| compound | space group | theory | remark | energy of mixing ΔE_mix (reference states: YSc₂InN₄ and YSc₂GaN₄, both in space group R3m) [meV per atom] |
|---|---|---|---|---|
| Y2Sc4InGaN8 | Pm | PBE | doubtful: it includes the strain energy of another functional's geometry | 8.818 |